Formula	Space group	System	Functional	Remark	Result
Ta4Nb4As3P5	Pm	+0.8% uniaxial strain along [100]	PBE	-	average DOS within approximately ±0.4 eV of the Fermi level 0.237 states/eV per atom; total energy per atom referenced to zero strain 0.718 meV per atom; uniaxial stress (tension positive) 1.859 GPa
VMnNaF₆	P4₂nm	-0.5% equibiaxial strain in (001)	PBEsol	-	average DOS within approximately ±0.4 eV of the Fermi level 0.457 states/eV per atom; spin polarization around the Fermi energy 100 %; highest spin magnetic moment among all atomic sites 4.414 μ_B; total energy per atom referenced to zero strain 0.340 meV per atom; mean in-plane normal stress in the tension-positive convention -0.555 GPa
Cd₆SnSeTe₆	Cm	-	PBE	-	average DOS within approximately ±0.4 eV of the Fermi level 0.190 states/eV per atom
Co₈NbTaTi₂	R3m	-	r2SCAN	-	average DOS within approximately ±0.4 eV of the Fermi level 1.323 states/eV per atom
ordered Ta₀.₅Nb₀.₅N	P6̄m2	P6̄m2 ordered phase, 25% dissimilar pairs	r2SCAN	-	average DOS within approximately ±0.4 eV of the Fermi level 0.165 states/eV per atom
FeTi₂La₃O₉	P4/mmm	P = 16 GPa	PBEsol	-	average DOS within approximately ±0.4 eV of the Fermi level 0.331 states/eV per atom
WNbO₄	P3̄m1	-	PBEsol	doubtful	average DOS within approximately ±0.4 eV of the Fermi level 0.310 states/eV per atom
NbZrHf₂O₈	Pmm2	-0.8% equibiaxial strain in (001)	PBEsol	doubtful	average DOS within approximately ±0.4 eV of the Fermi level 0.311 states/eV per atom